{"compound": "MnSnSb2O8", "space_group": "Cmmm", "system": "neutral point defect V_Sb, 24-atom supercell, referenced to the pure elements", "method": "OFR2", "remark": "not the ground state; doubtful: it includes the strain energy of another functional's geometry", "E_f [eV]": 4.8}
{"compound": "Ti2C", "system": "film with its surfaces parallel to the (100) planes, roughly 10 Å in thickness, outermost Ti sites occupied by Cr", "method": "DFT-HSE06", "net magnetic moment μ [Bohr magnetons per atom]": 0.5}
{"compound": "V2MnRu3", "space_group": "P4/mmm", "system": "(101) surface, 5.7 Å film", "method": "PET-OMat-S (machine-learned potential)", "remark": "not the ground state", "surface energy γ [J m-2]": 2.6}
{"compound": "BaTeI", "space_group": "C2/m", "system": "neutral point defect V_Ba, 30-atom supercell, referenced to the pure elements", "method": "optB88-vdW", "remark": "doubtful: it includes the strain energy of another functional's geometry", "E_f [eV]": 5.3}
{"compound": "RhNbSe2Te2", "space_group": "Pm", "system": "point defect Cl_Se (next to 2 Nb and 1 Rh), 1/8 substitution", "method": "rev-vdW-DF2", "length of lattice vector a [angstrom]": 6.157, "b-axis lattice constant [angstrom]": 3.647, "c-axis length [angstrom]": 6.425, "⟨d_NN⟩ (dopant site, 3-fold coordination) [angstrom]": 2.570, "relative variation of the volume per atom [%]": 1.004}
{"compound": "AgHg2InS4(0 1 0) surface", "space_group": "Cm", "system": "film thickness 8.2 Å", "method": "DFT-HSE06", "calculated minimum direct band gap [eV]": 2.162}
{"compound": "TiTa3Co8", "space_group": "P-4m2", "system": "neutral point defect V_Ta (next to 12 Co and 4 Ta), 24-atom supercell, referenced to the pure elements", "method": "MACE-MPA-0 (machine-learned potential)", "E_f [eV]": 2.8}
{"compound": "CrPd14Ag", "space_group": "P4/mmm", "system": "neutral point defect V_Pd (site 1 of 5), 32-atom supercell, referenced to the pure elements", "method": "SCAN+rVV10", "remark": "doubtful: it includes the strain energy of another functional's geometry", "E_f [eV]": 1.3}
{"compound": "Cu5AlP", "space_group": "P4/mmm", "method": "DFT-PBEsol", "DOS within ~0.4 eV of E_F [states/eV per atom]": 0.299}
{"compound": "Zr5Zn4Ga", "space_group": "P4/mmm", "system": "(110) surface, 8.7 Å film", "method": "SG4", "work function Φ [eV]": 3.8}
{"compound": "W4Mo4Cr(0 1 0) surface", "space_group": "Fmmm", "system": "film thickness 9.3 Å", "method": "vdW-DF-C09", "remark": "doubtful: it includes the strain energy of another functional's geometry", "surface energy γ [J m-2]": 3.9}
{"compound": "L12 Ni3Ge", "system": "point defect Co_Ge, 1/8 substitution", "method": "BEEF-vdW", "remark": "doubtful: it includes the strain energy of another functional's geometry", "substitution energy E_sub [eV]": 1.7}